First-principles data

PBEsol on rescaled r²SCAN geometries gives cleavage on the (111) plane of BAs (F-43m) (cut between atomic planes 2.07 Å apart, with B outermost on one side and As on the other) (remark: not checked against measurements; may depend on the slab's thickness) a relaxed W_sep (1×1 cell, total for the two surfaces) of 4.22 J m-2 and a rigid decohesion energy (sum over both surfaces, no relaxation) of 4.65 J m-2.
r²SCAN+rVV10 gives Ru on Bi's site in BiSbTe3 (P2/m) (an ordered alloy) a nearest-neighbour Ru–Te distance, charge state -1 of 2.67 Å and a Ru off-site displacement, q = -1 of 0.27 Å.
HSE06 ΔSCF on r²SCAN geometries predicts that an In atom (with a share of the trapped electrons; neighbours O at 2.13, 2.17, 2.22, 2.32 and 2.41 Å; nearest metal In at 2.89 Å; 2.69 Å from the defect) at interstitial H (charge -1; as a hydroxyl; nearest metals In at 2.6 Å, In at 2.7 Å, In at 2.7 Å, In at 2.7 Å and In at 2.7 Å) in amorphous In-Ga-Zn oxide (In:Ga:Zn = 4:1:1) (remark: not checked against measurements; a learned potential made the glass; the structure isn't a minimum in HSE06; it may ionize in a larger cell; metals trap two of the electrons, and in HSE06 such forms are almost never as stable as charge +1; without the cell's charged background, about 0.2 eV higher per unit of positive charge) has an In 3d core-level shift (CLS) from the mean In binding energy in the pristine film of -0.19 eV.
HSE06 hybrid DFT predicts that a normal Si-Si bond close to the SiO2/Si0.75Ge0.25(001) interface, with the Si0.75Ge0.25 relaxed (0.5 Å into the Si0.75Ge0.25 from interface 1, at a site bonded to 1 Ge + 1 O + 2 Si) (remark: one site in one model; shallow levels aren't counted) has a q (E_VBM ≤ E_F ≤ E_CBM, Si0.75Ge0.25) of 0.00 e.
r²SCAN on HSE06 geometries gives a Pb-for-Ga substitution (PbGa) in wurtzite GaN (P6_3mc) (charge 0, spin 1/2, about C3v symmetry, nucleus: Ga with 4 N at 1.93 to 1.96 Å, 5.26 Å from the atom with the most spin, mean of 3 alike) a nuclear quadrupole coupling constant (NQCC) of gallium-69 of 5.66 MHz and a spin density integrated over the atom's Voronoi cell of 0.002 electrons.
HISS predicts that a Ru-for-Ti substitution (RuTi) in rutile TiO2 (P4_2/mnm) (M_tot = 3 μ_B at q = +1, M_tot = 2 μ_B at q = 0, metastable state at q = +1) (remark: depends on the cell's size; such values missed their lab check) has a vertical emission energy for radiative capture of an electron by the defect in charge state +1 of 1.41 eV and a vertical photoionization energy for electron emission from charge state 0 of 3.23 eV.
r2SCAN meta-GGA gives an O atom (bonded to 2 Ga and 1 Zn; to 1 In, 2 Ga and 1 Zn without the defect; 2.42 Å from the defect) at interstitial H (charge +1; as a hydroxyl; nearest metals Zn at 2.5 Å, Ga at 2.6 Å, In at 2.6 Å, Ga at 2.8 Å and Ga at 2.8 Å) in amorphous oxide with a metal composition of In:Ga:Zn = 1:4:1 (remark: such values missed their lab check; a learned potential made the glass; includes a lasting rearrangement of the glass) a ¹⁷O quadrupole coupling C_Q (eQV_zz/h) of 3.18 MHz and an EFG asymmetry parameter η of 0.26.
HSE06 hybrid DFT predicts that a Hf–H defect pair (Hf_Al–H_i) in θ-Al2O3 (charge -1, spin 1/2, on the Al site with 6 O at a mean 1.93 Å, about Cs symmetry, nucleus: Al with 6 O at 1.86 to 2.06 Å, 3.13 Å from the atom with the most spin, mean of 2 alike) (remark: the isotropic part lacks core polarization) has a smallest-magnitude principal value of the ²⁷Al hyperfine tensor of 18.5 MHz, an intermediate-magnitude principal value of the ²⁷Al hyperfine tensor of 18.6 MHz and a largest-magnitude principal component of A(²⁷Al) of 21.5 MHz.
r²SCAN on HSE06 geometries predicts that a Pd-for-Ti substitution (PdTi) in tetragonal TiSrO3 (I4/mcm) (charge -1, spin 1/2, about C1 symmetry, nucleus: Ti with 6 O at 1.80 to 2.06 Å, 3.91 Å from the atom with the most spin) (remark: some of the distortion may be the host's own) has a spin density integrated over the atom's Voronoi cell of 0.036 electrons.
DFT (PBEsol) predicts that the band of the Ge-H stretch of GeH bonded to three Ge (4 modes per cell) at the reacting site before the step S-H* + HfCl4 → S-HfCl3* + HCl on Ge(100)-(2×1) with 0.5 ML SH and 0.5 ML H (one of each on every dimer, SH all on one side of the row) (in-plane cell area of 1.3 nm²) (remark: not checked against measurements; rough, from few k-points) has an in-plane infrared intensity I_x + I_y per cell of 180 km/mol.
r²SCAN-D4//ωB97X-D3(BJ) predicts that the pre-reaction complex of the gas-phase protolysis Ta(CH3)3Cl2 + HCOOH → Ta(HCOO)(CH3)3Cl + HCl (singlet state) (remark: not checked against measurements) has a relative enthalpy ΔH at 298 K (isolated reactants taken as zero) of -36.5 kJ/mol.
r2SCAN meta-GGA gives Cl bound to the Si vacancy in Ti5Si3 (P6_3/mcm) (9 Ti and 2 Si around the chlorine atom) a net Bader charge of chlorine of -1.12 e and a V_Bader(Cl) of 18.4 Å^3.